Calculated properties

DFT (r2SCAN) predicts that migration of the $\mathrm{Zn_{Al}}$–$\mathrm{Vac_{Al}}$ pair in θ-Al$_{2}$O$_{3}$ (path: the lowest for long-range travel along one line, charge -4) (remark: the pair may not be bound; a rival form or path lies close; not checked against measurements) has a minimum eigenvalue of ΔP$_{ij}$ = P$_{ij}$(saddle) − ⟨P$_{ij}$(ground state)⟩, averaged over orientations, P being the elastic dipole tensor (positive for expansion) of 7.1 eV, an intermediate principal component of the activation elastic dipole, saddle point minus orientation-averaged ground state (positive if it expands the crystal) of 13.3 eV and a maximum eigenvalue of the elastic dipole difference P$_{saddle}$ − ⟨P$_{gs}$⟩, with ⟨ ⟩ the average over orientations (positive = expansive) of 28.4 eV.
optB88-vdW//rev-vdW-DF2 gives the reaction Ni(iPr-dad)2* → Ni(CH3CH(CH3)NCHCHNC(CH3)CH3)(iPr-dad)* + H* on Ni(111) (iPr-dad: 1,4-diisopropyl-1,4-diazabutadiene) (remark: this method puts whole depositions too far uphill; close to its periodic image, so may depend on the cell's size) a reaction energy with each species adsorbed separately of -0.72 eV.
LAK on r2SCAN geometries gives an O atom (bonded to 1 In and 2 Ga; 3.28 Å from the defect) at interstitial H (charge +1; as a hydroxyl; nearest metals Ga at 2.5 Å, In at 2.6 Å, Ga at 2.7 Å, Ga at 2.8 Å and In at 3.2 Å) in amorphous In-Ga oxide (In:Ga = 1:2) (remark: such values missed their lab check; a learned potential made the glass) a ¹⁷O quadrupolar coupling constant C_Q of 4.95 MHz.
hybrid DFT (HSE06) predicts that an oxygen vacancy defect adjacent to calcium substituting for yttrium in cubic Y$_{2}$O$_{3}$ (space group Ia$\bar{3}$) (ground-state structure at each charge state q) (remark: not checked against measurements) has a change in charged-state formation energy at E$_{F}$ = VBM, q = -1, hydrostatic ΔV/V = -1.5% of 59 meV, a change in charged-state formation energy at E$_{F}$ = VBM, q = -1, hydrostatic ΔV/V = +1.5% of -67 meV, a change in defect formation energy at -2% biaxial strain in the (001) plane, most favorable orientation, charge state -1, Fermi level at the VBM of 13 meV, a change in defect formation energy at +2% biaxial strain in the (001) plane, most favorable orientation, charge state -1, Fermi level at the VBM of -184 meV, a change in defect formation energy at -1% strain under uniaxial stress along [110] for charge state -1, most favorable orientation, Fermi level at the VBM of -3 meV and a change in defect formation energy at +1% strain under uniaxial stress along [110] for charge state -1, most favorable orientation, Fermi level at the VBM of -44 meV.
HSE06-D3(BJ) on r2SCAN+rVV10 geometries gives monolayer GaSe-type AlTe on a polar monolayer of α-In2Se3-type In2S3 (1×1 on 1×1 cells, the polar layer strained to fit, the polar layer's dipole away from GaSe-type AlTe, which lies on its sixfold side) (remark: not checked against measurements) an electrostatic potential step ΔV (upper minus lower vacuum) of -1.072 V.
rev-vdW-DF2 predicts that an adatom of vanadium on free-standing monolayer 2H-WS2 (remark: such values missed their lab check) has a (0/-1) charge transition level above the VBM of 2.23 eV, a (0/-1) charge transition level below the CBM of -0.37 eV and a (0/-1) charge transition level relative to the vacuum level of -3.70 eV.
CCSD(T) with measured sublimation enthalpies gives the reaction Mo(N(CH3)2)4(g) + 4 N2H4(g) → Mo(s) + 8 HCN(g) + 16 H2(g) + 2 N2(g) a ΔH_298K for the reaction of 5.55 eV.
r2SCAN on HSE06 geometries predicts that Os on Ti's site in rutile TiO2 (space group P42/mnm) (charge +3, spin 1/2, about D2h symmetry, nucleus: O with 3 Ti at 1.93 to 2.00 Å, 3.5 Å from the atom with the most spin, mean of 4 alike) has a spin density integrated over the atom's Voronoi cell of 0.003 electrons.
r2SCAN+rVV10 gives the band of the O-H stretch of hydrogen-bonded OH bonded to Si (one mode per cell) at the reacting site after the step O-H* + Hf(NEt2)4 → O-Hf(NEt2)3* + HNEt2 on α-cristobalite SiO$_{2}$(101) with a single-silanol density of 4.9 nm⁻² (cell area 1.6 nm²) (remark: not checked against measurements; the product may have lower forms) an absolute IR intensity A per cell (E-field perpendicular to the surface) of 590 km/mol.
r2SCAN on HSE06 geometries predicts that potassium substituting for zinc in wurtzite ZnO (charge 0, spin 1/2, about Cs symmetry, nucleus: O with 3 Zn at 2.04 to 2.07 Å and 1 K at 2.39 Å, with the most spin) (remark: in a test radical the isotropic part was over 25% off the all-electron value) has an isotropic hyperfine interaction with the oxygen-17 nucleus of -47.7 MHz and an anisotropic part b of the ¹⁷O hyperfine interaction (A∥ = a$_{iso}$ + 2b) of -58.2 MHz.
PBEsol on rescaled r2SCAN geometries predicts that a freestanding 1.14 nm thick membrane with (110) surface orientation, made of tungsten silicide (WSi$_{2}$) (space group I4/mmm) (slab of 5 atomic layers, ordered N adlayer (5.6 atoms/nm²) on the top surface) (remark: not checked against measurements) has a [E(slab + n N) − E(slab) − (n/2) E(N$_{2}$)]/n without ZPE of -0.63 eV.
r2SCAN on HSE06 geometries predicts that an oxygen vacancy defect adjacent to calcium substituting for hafnium in monoclinic HfO$_{2}$ (space group P2$_{1}$/c) (charge -1, spin 1/2, on the O site with 3 Hf at a mean 2.08 Å, about C1 symmetry, nucleus: O with 3 Hf at 2.06 to 2.11 Å, 2.11 Å from the atom with the most spin) has a spin density integrated over the atom's Voronoi cell of 0.053 electrons.
r2SCAN ΔSCF on HSE06 geometries gives an N atom (bonded to 3 Si at 1.68 to 1.72 Å; 3.4 Å from the defect's centre; 3.8 Å into the amorphous Si3N4 from the other interface) at interstitial H (charge +1; 4.2 Å into the amorphous Si3N4 from the interface) in a stack of (001)Si/Si$_{3}$N$_{4}$ structure (remark: atoms' shifts narrowly missed their lab check; one small model of the interface) a defect-induced shift in the N 1s binding energy of the same atom of 0.88 eV.
rev-vdW-DF2//r2SCAN+rVV10 gives the reaction Sn (second layer) + Si (top layer) → Sn (top layer) + Si (second layer) (direct exchange between the top two layers; the two bonded atoms swap places directly, with no adatom or vacancy to help) on clean silicon (001) 2×1 surface under an equibiaxial in-plane strain of −1.5% (2.29 nm² surface cell) (remark: not checked against measurements; a bare dimer is flat rather than buckled in some state; a spin crossing wasn't calculated; a structure isn't fully relaxed; its electronic state is in doubt) an activation barrier, largest rise from a minimum to a saddle of 0.88 eV and a backward barrier, largest climb from a minimum to a saddle of 1.43 eV.
HISS predicts that N3≡Ga• + NH$_{2}$ near the polar-face SiO$_{2}$/GaN interface (0.6 Å deep in GaN, interface 1, Ga-face (0001) GaN/SiO$_{2}$) (remark: one site in one model; a lower structure may be missing; the passivant also bonds to other atoms; its depth differs with its charge; the same calculation in HSE06 missed its lab check) has a +2/0 CTL relative to the GaN VBM of 1.05 eV.
optB88-vdW//rev-vdW-DF2 predicts that the reaction Si2H6* → 2 SiH3* on Ir(211) precovered with 1.6 acac per nm² (1.82 nm² cell, acac: acetylacetonate) (remark: not checked against measurements; it may split as it lands; a bond is so stretched that an adsorbate may be little more than its pieces; the layer rearranges into a higher form than its reference, and a lower one may exist; an adsorbed state may be short-lived; the layer has a lower arrangement that the search missed) has a reaction energy with each species adsorbed separately of -3.56 eV.
binary-encounter-Bethe (BEB) theory on G0W0 levels//ωB97X-D3(BJ) gives gaseous MoO2(OH) (name: hydroxodioxomolybdenum) (remark: not checked against measurements) a total electron-impact ionization cross section at the peak of 9.71 Å² and a peak position of the electron-impact ionization cross section of 91 eV.
harmonic transition-state theory on RPBE//rev-vdW-DF2 gives the reaction NH3* → NH2* + H* on Ru(10-15) precovered with 0.6 cymene per nm² (1.69 nm² cell, cymene: p-cymene) (remark: the barrier may be too high, as the path starts above the reactants' lowest state; the search may have missed a lower arrangement of the layer; any barrier to entering the layer is left out) a log10 of the reactive sticking probability at 300 °C, assuming no blocking by the layer of -4.3.
hybrid DFT (HSE06) gives the Ni adatom on free-standing monolayer GeS (puckered) (remark: the same atoms are lower as another defect; such sites, shapes and spins missed their lab check) a h_Ni above the outer atomic plane (q = 0) of 0.23 Å, an atomic charge of Ni by Bader partitioning, total charge 0 of 0.12 e, a spin magnetic moment per supercell, charge state -1 of 1 μ_B, a separation between the Ni atom and its closest neighbour, S, for q = -1 of 2.21 Å, an atomic charge of Ni by Bader partitioning, total charge -1 of 0.11 e and a spin magnetic moment per supercell, charge state -2 of 0.0 μ_B.
r2SCAN on HSE06 geometries gives interstitial Co in diamond cubic Si (space group Fd-3m) (charge 0, spin 1/2, about D3d symmetry, nucleus: Si with 4 Si at 2.36 Å, 5.9 Å from the atom with the most spin, mean of 12 alike) (remark: not HSE06's ground state; the isotropic part lacks core polarization) a ²⁹Si isotropic hyperfine coupling constant of 5.97 MHz and an axial component b of the ²⁹Si hyperfine tensor (A∥ = a + 2b) of 0.19 MHz.
DFT (PBEsol) gives interstitial carbon in zinc-blende InP (neutral defect with 2 unpaired electrons) an on-site IFC of C (softest axis) of 1.4 eV/Å², a middle eigenvalue of the on-site force-constant matrix of C of 14.0 eV/Å² and a largest eigenvalue of the on-site force-constant matrix of C of 29.9 eV/Å².
PBEsol on rescaled r2SCAN geometries gives B trapped at a vacancy of C in Ti2CN (space group I41/amd) (B next to 6 Ti, including the vacancy's formation, B taken from B2H6 with release of H2, removed C referred to the pure element) (remark: not checked against measurements) a solution energy without ZPE correction of 0.96 eV and a solution energy including r2SCAN zero-point energy of 0.65 eV.
LAK on r2SCAN geometries predicts that an O atom (bonded to 2 In and 2 Zn; 3.23 Å from the defect) at an O vacancy holding one H (charge +1; as H on metal; the missing O was bonded to 1 In and 3 Zn; nearest metals Zn at 2.1 Å, Zn at 2.2 Å, Zn at 2.4 Å, In at 2.4 Å and Zn at 3.1 Å) in In-Zn-O in the amorphous phase (In:Zn at. ratio 1:5) (remark: such values missed their lab check; a learned potential made the glass; the sign means little, as η is near 1) has a ¹⁷O quadrupolar coupling constant C_Q of 4.11 MHz.
hybrid DFT (HSE06) gives interstitial C near the interface of Al2O3 on 4H-SiC(0001) (0.5 Å into the amorphous Al2O3 from interface 2, the C face, (000-1), of 4H-SiC against Al2O3, bonded to 1 C + 3 Si at charge +2, bonded to 2 Al + 1 C + 1 Si at charge -4) (remark: one site in one model; involves a charge that breaks a bond of the interface's own; this method missed its lab check) an isotropic hyperfine constant a$_{iso}$ for C$\bar{1}$3 on the atom carrying the most spin, charge state -1 of 104.1 MHz.